First-principles data

LAK with a full core hole on r2SCAN geometries gives an O atom (neighbours Ga at 1.89 Å (which has 4 O), Ga at 1.89 Å (4 O), In at 2.27 Å (5 O), Zn at 2.43 Å (5 O)) in amorphous In-Ga-Zn oxide (In:Ga:Zn = 1:4:1) (defect-free, quenched sample 2, 1 eV broadening, energy scale calibrated to ZnO's measured peak) (remark: not checked against measurements; a learned potential made the glass) an oxygen K-shell absorption cross-section σ at the spectrum's only peak of 1.39 Mb.
r2SCAN with a full core hole predicts that an O atom (neighbours Ga at 1.88 Å (which has 4 O), Zn at 1.97 Å (4 O), Zn at 1.99 Å (4 O), Zn at 2.13 Å (5 O)) in In-Ga-Zn oxide (amorphous, 1:1:2 metal atomic ratio) (quenched structure 8, no defects, broadening of 1 eV, energy axis shifted so the ZnO peak matches experiment) (remark: not checked against measurements; a learned potential made the glass) has a cross section at the 1st of 3 maxima in the O K-edge NEXAFS spectrum of 1.36 Mb, a σ_peak (O K-edge, 2nd of 3 peaks) of 0.81 Mb and an O K-edge XANES peak cross-section (peak 3 of 3) of 0.48 Mb.
r2SCAN with a full core hole gives an O atom (of a hydroxyl; neighbours Zn at 2.02 Å (which has 4 O), In at 2.15 Å (6 O), In at 2.26 Å (6 O); H at 1.003 Å; 1.0 Å from the defect) at interstitial H (charge +1; as a hydroxyl; nearest metals Zn at 2.2 Å, Zn at 2.5 Å, In at 2.6 Å, In at 2.6 Å and In at 2.8 Å) in indium zinc oxide (amorphous, 1 In per 2 Zn) (broadened by 1 eV, energy scale aligned to the experimental peak of ZnO) (remark: not checked against measurements; a learned potential made the glass) a cross section at the 1st of 2 maxima in the O K-edge NEXAFS spectrum of 0.70 Mb and a σ_peak (O K-edge, 2nd of 2 peaks) of 1.51 Mb.
r2SCAN with a full core hole gives an O atom (of a hydroxyl; neighbours Ga at 1.85 Å (which has 4 O), Zn at 2.18 Å (5 O); H at 0.972 Å; 0.97 Å from the defect) at interstitial H (charge +1; as a hydroxyl; nearest metals Ga at 2.4 Å, Zn at 2.5 Å, Ga at 3.1 Å, In at 3.2 Å and Zn at 3.7 Å) in In-Ga-Zn oxide (amorphous, 3:2:1 metal atomic ratio) (broadened by 1 eV, energy scale aligned to the experimental peak of ZnO) (remark: not checked against measurements; a learned potential made the glass) an oxygen K-shell absorption cross-section σ at the spectrum's only peak of 1.73 Mb.
r2SCAN with half a core hole predicts that an O atom (of a hydroxyl; neighbours Ga at 1.92 Å (which has 4 O), Ga at 2.17 Å (5 O), In at 2.37 Å (6 O); H at 0.994 Å; 0.99 Å from the defect) at interstitial H (charge +1; as a hydroxyl; nearest metals Ga at 2.2 Å, Ga at 2.5 Å, In at 2.7 Å, In at 2.8 Å and Ga at 2.8 Å) in indium gallium oxide (amorphous, 2 In per 1 Ga) (broadened by 1 eV, energy scale aligned to the experimental peak of ZnO) (remark: not checked against measurements; a learned potential made the glass) has an oxygen K-shell absorption cross-section σ at the spectrum's only peak of 1.79 Mb.
r2SCAN with a full core hole predicts that an O atom (neighbours Ga at 1.85 Å (which has 4 O), Zn at 1.98 Å (4 O), In at 2.17 Å (6 O)) in amorphous InGaZnO4 of low density (5.24 g/cm³) (defect-free, quenched sample 8, 1 eV broadening, energy scale calibrated to ZnO's measured peak) (remark: not checked against measurements; a learned potential made the glass) has an oxygen K-shell absorption cross-section σ at the spectrum's only peak of 1.19 Mb.
LAK with a full core hole on r2SCAN geometries gives an O atom (neighbours Ga at 1.84 Å (which has 4 O), Ga at 2.08 Å (5 O), In at 2.11 Å (6 O)) in indium gallium oxide (amorphous, 1 In per 2 Ga) (quenched structure 7, no defects, broadening of 1 eV, energy axis shifted so the ZnO peak matches experiment) (remark: not checked against measurements; a learned potential made the glass) a cross section at the 1st of 3 maxima in the O K-edge NEXAFS spectrum of 1.20 Mb, a σ_peak (O K-edge, 2nd of 3 peaks) of 0.67 Mb and an O K-edge XANES peak cross-section (peak 3 of 3) of 0.53 Mb.
LAK with a full core hole on r2SCAN geometries predicts that an O atom (neighbours Ga at 1.84 Å (which has 4 O), Zn at 2.00 Å (4 O), In at 2.14 Å (6 O), In at 2.36 Å (6 O)) in In-Ga-Zn oxide (amorphous, 2:1:3 metal atomic ratio) (quenched structure 5, no defects, broadening of 1 eV, energy axis shifted so the ZnO peak matches experiment) (remark: not checked against measurements; a learned potential made the glass) has a cross section at the 1st of 3 maxima in the O K-edge NEXAFS spectrum of 1.11 Mb, a σ_peak (O K-edge, 2nd of 3 peaks) of 0.79 Mb and an O K-edge XANES peak cross-section (peak 3 of 3) of 0.62 Mb.